First-principles data

compound & system & theory & remark & log10 of the uptake rate ratio, TiN(100) versus SiO$_{2}$, 150 °C & log10 of the uptake rate ratio, TiN(100) versus SiO$_{2}$, 250 °C \\
\hline
bare (100) face of TiN vs. amorphous SiO$_{2}$ with 4.1 OH per nm² & initial uptake of bis(tert-butylimido)bis(dimethylamido)molybdenum after the inhibitor 3-hexyne (100 Pa; a full layer wherever it stays), precursor supplied at 10 Pa & transition-state theory on rev-vdW-DF2//r2SCAN+rVV10 (no better than guessing on published processes) & this method missed its lab check on sticking probabilities; first steps on ideal surfaces, not a film's selectivity; one patch of a glass that a learned potential made; the slab has a lower form; this approach missed its lab check on selectivity; uptake on SiO2 may be too high; uptake on TiN(100) is rough & 0.0 & 0.0 \\